Simulation summary

low-density amorphous InGaZnO4 (5.24 g/cm³), Ga atom (with a share of the trapped electrons; neighbours O at 1.92, 2.01 and 2.09 Å; nearest metal Zn at 2.44 Å; 1.55 Å from the defect) at an O vacancy (charge 0; the missing O was bonded to 2 Ga and 1 Zn; nearest metals Zn at 1.5 Å, Ga at 1.5 Å, Ga at 2.6 Å, In at 3.3 Å and In at 3.8 Å) / HSE06 on r²SCAN geometries (remark: such values missed their lab check; a learned potential made the glass; includes a lasting rearrangement of the glass) / ⁷¹Ga quadrupolar coupling constant C_Q -37.9 MHz / quadrupolar asymmetry parameter ηQ 0.23
a-InGaO (In:Ga = 3:1), Ga atom (bonded to 4 O; 3.44 Å from the defect) at an O vacancy holding two H (charge +2; as one H on metal and a hydroxyl; the missing O was bonded to 2 In and 2 Ga; nearest metals Ga at 2.0 Å, In at 2.2 Å, Ga at 2.2 Å, In at 2.7 Å and Ga at 3.4 Å) / LAK on r²SCAN geometries (remark: such values missed their lab check; a learned potential made the glass; the sign means little, as η is near 1) / ⁷¹Ga quadrupolar coupling constant C_Q -14.4 MHz
amorphous In-Ga-Zn-O (In:Ga:Zn = 5:1:6), Ga atom (neighbours O at 1.83, 1.86 and 1.89 Å; H at 1.61 Å; nearest metal In at 3.02 Å; 1.61 Å from the defect) at an O vacancy holding two H (charge 0; as two H on metals; the missing O was bonded to 1 In, 1 Ga and 1 Zn; nearest metals Zn at 1.9 Å, Ga at 1.9 Å, In at 2.3 Å, Zn at 3.4 Å and Zn at 3.5 Å) / LAK on r²SCAN geometries (remark: such values missed their lab check; a learned potential made the glass) / ⁷¹Ga quadrupolar coupling constant C_Q -14.9 MHz / quadrupolar asymmetry parameter ηQ 0.63
amorphous In-Ga oxide (In:Ga = 1:2), Ga atom (bonded to 6 O; 2.85 Å from the defect) at interstitial H (charge +1; as a hydroxyl; nearest metals Ga at 2.3 Å, In at 2.5 Å, In at 2.5 Å, Ga at 2.7 Å and Ga at 2.9 Å) / LAK on r²SCAN geometries (remark: such values missed their lab check; a learned potential made the glass) / ⁷¹Ga quadrupolar coupling constant C_Q 16.1 MHz
amorphous In-Ga-Zn-O (In:Ga:Zn = 3:1:2), Ga atom (bonded to 5 O at 1.85 to 2.06 Å), non-defective cell, melt-quench realization 7 / r²SCAN with semicore states (remark: such values missed their lab check; a learned potential made the glass) / ⁷¹Ga quadrupolar coupling constant C_Q -12.0 MHz
a-GaZnO (Ga:Zn = 2:1), Ga atom (bonded to 5 O; 3.91 Å from the defect) at an O vacancy holding one H (charge +1; as H on metal; the missing O was bonded to 3 Ga; nearest metals Ga at 1.8 Å, Ga at 2.0 Å, Ga at 2.3 Å, Zn at 3.2 Å and Ga at 3.3 Å) / LAK on r²SCAN geometries (remark: such values missed their lab check; a learned potential made the glass) / ⁷¹Ga quadrupolar coupling constant C_Q -18.1 MHz
amorphous In-Ga-Zn-O (In:Ga:Zn = 1:2:1), Ga atom (bonded to 5 O; to 4 O without the defect; 3.94 Å from the defect) at an O vacancy (charge +2; the missing O was bonded to 1 In and 2 Ga; nearest metals In at 1.8 Å, Ga at 2.1 Å, Ga at 2.9 Å, Zn at 3.2 Å and Ga at 3.3 Å) / LAK on r²SCAN geometries (remark: such values missed their lab check; a learned potential made the glass) / ⁷¹Ga quadrupolar coupling constant C_Q -35.4 MHz
amorphous form of Ga2O3, Ga atom (bonded to 6 O at 1.89 to 2.23 Å), non-defective cell, melt-quench realization 2 / r²SCAN with semicore states (remark: such values missed their lab check; a learned potential made the glass) / ⁷¹Ga quadrupolar coupling constant C_Q 18.3 MHz
a-InGaO (In:Ga = 1:5), Ga atom (bonded to 5 O; 3.10 Å from the defect) at interstitial H (charge -1; as H on metal; nearest metals Ga at 1.7 Å, In at 2.3 Å, Ga at 2.5 Å, In at 2.8 Å and In at 3.1 Å) / LAK on r²SCAN geometries (remark: such values missed their lab check; a learned potential made the glass; usually not the lowest form at this charge) / ⁷¹Ga quadrupolar coupling constant C_Q 11.1 MHz
amorphous In-Ga-Zn oxide (In:Ga:Zn = 1:3:2), Ga atom (bonded to 4 O; 3.76 Å from the defect) at interstitial H (charge +1; as a hydroxyl; nearest metals Ga at 2.4 Å, In at 2.7 Å, In at 2.7 Å, Ga at 3.0 Å and Zn at 3.3 Å) / r2SCAN meta-GGA (remark: such values missed their lab check; a learned potential made the glass) / ⁷¹Ga quadrupolar coupling constant C_Q -11.3 MHz / quadrupolar asymmetry parameter ηQ 0.20
amorphous In-Ga-Zn-O (In:Ga:Zn = 2:1:1), Ga atom (bonded to 4 O; 3.64 Å from the defect) at interstitial H (charge +1; as a hydroxyl; nearest metals In at 2.7 Å, In at 2.7 Å, In at 2.8 Å, In at 3.2 Å and Ga at 3.4 Å) / HSE06 on r²SCAN geometries (remark: such values missed their lab check; a learned potential made the glass) / ⁷¹Ga quadrupolar coupling constant C_Q -10.0 MHz
amorphous In-Ga-Zn-O (In:Ga:Zn = 10:1:1), Ga atom (bonded to 4 O at 1.82 to 1.89 Å), non-defective cell, melt-quench realization 2 / HSE06 on r²SCAN geometries (remark: such values missed their lab check; a learned potential made the glass) / ⁷¹Ga quadrupolar coupling constant C_Q 17.2 MHz
amorphous In-Ga-Zn-O (In:Ga:Zn = 2:2:1), Ga atom (bonded to 4 O at 1.81 to 1.87 Å) (the higher in coupling of 2 such), non-defective cell, melt-quench realization 3 / r2SCAN meta-GGA (remark: such values missed their lab check; a learned potential made the glass) / ⁷¹Ga quadrupolar coupling constant C_Q -13.5 MHz / quadrupolar asymmetry parameter ηQ 0.70
a-GaZnO (Ga:Zn = 1:1), Ga atom (bonded to 4 O; 3.38 Å from the defect) at interstitial H (charge -1; as H on metal; nearest metals Zn at 1.7 Å, Zn at 1.8 Å, Ga at 2.5 Å, Zn at 3.1 Å and Ga at 3.3 Å) / HSE06 on r²SCAN geometries (remark: such values missed their lab check; a learned potential made the glass; usually not the lowest form at this charge) / ⁷¹Ga quadrupolar coupling constant C_Q -17.6 MHz
amorphous In-Ga-Zn oxide (In:Ga:Zn = 2:1:2), Ga atom (neighbours O at 1.84, 1.85, 1.88 and 1.90 Å; nearest metal Zn at 2.89 Å; 3.3 Å from the defect) at an O vacancy (charge +2; the missing O was bonded to 2 In, 1 Ga and 1 Zn; nearest metals Zn at 1.9 Å, Ga at 2.0 Å, In at 2.4 Å, In at 2.6 Å and Ga at 3.3 Å) / LAK on r²SCAN geometries (remark: such values missed their lab check; a learned potential made the glass) / ⁷¹Ga quadrupolar coupling constant C_Q 18.2 MHz / quadrupolar asymmetry parameter ηQ 0.55
amorphous In-Ga-Zn-O (In:Ga:Zn = 3:1:1), Ga atom (bonded to 4 O; 3.53 Å from the defect) at an O vacancy (charge 0; the missing O was bonded to 3 In; nearest metals In at 1.9 Å, In at 1.9 Å, In at 2.0 Å, Ga at 3.5 Å and In at 3.8 Å) / LAK on r²SCAN geometries (remark: such values missed their lab check; a learned potential made the glass) / ⁷¹Ga quadrupolar coupling constant C_Q -21.0 MHz
a-GaZnO (Ga:Zn = 1:5), Ga atom (with a share of the trapped electrons; neighbours O at 1.84, 1.89 and 1.95 Å; nearest metal Zn at 2.34 Å; 2.46 Å from the defect) at an O vacancy holding one H (charge -1; as H on metal; the missing O was bonded to 2 Ga and 1 Zn; nearest metals Ga at 1.7 Å, Zn at 1.8 Å, Ga at 2.5 Å, Zn at 3.1 Å and Zn at 3.3 Å) / LAK on r²SCAN geometries (remark: such values missed their lab check; a learned potential made the glass; metals trap two of the electrons, and in HSE06 such forms are almost never as stable as charge +1) / ⁷¹Ga quadrupolar coupling constant C_Q 29.6 MHz / quadrupolar asymmetry parameter ηQ 0.71
amorphous In-Ga-Zn oxide (In:Ga:Zn = 3:2:1), Ga atom (with a share of the trapped electrons; neighbours O at 1.87, 1.91 and 1.93 Å; nearest metal In at 2.68 Å; 1.56 Å from the defect) at an O vacancy holding one H (charge -1; as H on metal; the missing O was bonded to 3 In and 1 Ga; nearest metals Ga at 1.6 Å, In at 1.7 Å, In at 2.3 Å, In at 2.5 Å and Ga at 3.7 Å) / HSE06 on r²SCAN geometries (remark: such values missed their lab check; a learned potential made the glass; it may ionize in a larger cell; metals trap two of the electrons, and in HSE06 such forms are almost never as stable as charge +1) / ⁷¹Ga quadrupolar coupling constant C_Q -20.8 MHz / quadrupolar asymmetry parameter ηQ 0.30
a-InGaO (In:Ga = 1:1), Ga atom (bonded to 5 O at 1.87 to 2.06 Å), non-defective cell, melt-quench realization 1 / r2SCAN meta-GGA (remark: such values missed their lab check; a learned potential made the glass) / ⁷¹Ga quadrupolar coupling constant C_Q 13.9 MHz / quadrupolar asymmetry parameter ηQ 0.57
amorphous In-Ga-Zn-O (In:Ga:Zn = 1:4:1), Ga atom (bonded to 4 O at 1.82 to 1.90 Å) (the highest in coupling of 3 such), non-defective cell, melt-quench realization 1 / LAK on r²SCAN geometries (remark: such values missed their lab check; a learned potential made the glass) / ⁷¹Ga quadrupolar coupling constant C_Q 13.4 MHz
amorphous In-Ga-Zn-O (In:Ga:Zn = 1:3:6), Ga atom (bonded to 4 O at 1.85 to 1.88 Å), non-defective cell, melt-quench realization 3 / r2SCAN meta-GGA (remark: such values missed their lab check; a learned potential made the glass) / ⁷¹Ga quadrupolar coupling constant C_Q 18.0 MHz / quadrupolar asymmetry parameter ηQ 0.29
amorphous In-Ga-Zn-O (In:Ga:Zn = 2:3:1), Ga atom (bonded to 4 O; 3.86 Å from the defect) at an O vacancy holding one H (charge -1; as H on metal; the missing O was bonded to 1 In and 2 Ga; nearest metals Ga at 1.8 Å, Ga at 1.8 Å, In at 2.1 Å, Ga at 3.6 Å and Ga at 3.6 Å) / HSE06 on r²SCAN geometries (remark: such values missed their lab check; a learned potential made the glass; it may ionize in a larger cell; metals trap two of the electrons, and in HSE06 such forms are almost never as stable as charge +1) / ⁷¹Ga quadrupolar coupling constant C_Q -27.4 MHz
amorphous Ga-Zn oxide (Ga:Zn = 5:1), Ga atom (bonded to 4 O; 3.62 Å from the defect) at interstitial H (charge -1; as a hydroxyl; nearest metals Zn at 2.4 Å, Ga at 2.4 Å, Ga at 2.9 Å, Ga at 3.1 Å and Ga at 3.6 Å) / LAK on r²SCAN geometries (remark: such values missed their lab check; a learned potential made the glass; metals trap two of the electrons, and in HSE06 such forms are almost never as stable as charge +1; includes a lasting rearrangement of the glass) / ⁷¹Ga quadrupolar coupling constant C_Q -13.5 MHz
amorphous In-Ga-Zn oxide (In:Ga:Zn = 1:1:4), Ga atom (bonded to 5 O; 2.50 Å from the defect) at interstitial H (charge +1; as a hydroxyl; nearest metals Zn at 2.4 Å, Ga at 2.5 Å, Zn at 2.7 Å, Zn at 2.7 Å and Zn at 2.7 Å) / r2SCAN meta-GGA (remark: such values missed their lab check; a learned potential made the glass; includes a lasting rearrangement of the glass) / ⁷¹Ga quadrupolar coupling constant C_Q 14.9 MHz / quadrupolar asymmetry parameter ηQ 0.51
amorphous In-Ga-Zn-O (In:Ga:Zn = 2:1:3), Ga atom (bonded to 5 O; 3.82 Å from the defect) at interstitial H (charge -1; as H on metal; nearest metals In at 1.8 Å, In at 2.5 Å, In at 2.9 Å, In at 3.2 Å and Zn at 3.3 Å) / HSE06 on r²SCAN geometries (remark: such values missed their lab check; a learned potential made the glass; usually not the lowest form at this charge) / ⁷¹Ga quadrupolar coupling constant C_Q 21.0 MHz
a-InGaO (In:Ga = 2:1), Ga atom (bonded to 4 O; 2.37 Å from the defect) at interstitial H (charge -1; as a hydroxyl; nearest metals Ga at 2.4 Å, In at 2.4 Å, Ga at 2.4 Å, In at 2.7 Å and Ga at 2.7 Å) / r2SCAN meta-GGA (remark: such values missed their lab check; a learned potential made the glass; the structure isn't a minimum in HSE06; metals trap two of the electrons, and in HSE06 such forms are almost never as stable as charge +1) / ⁷¹Ga quadrupolar coupling constant C_Q 23.2 MHz / quadrupolar asymmetry parameter ηQ 0.47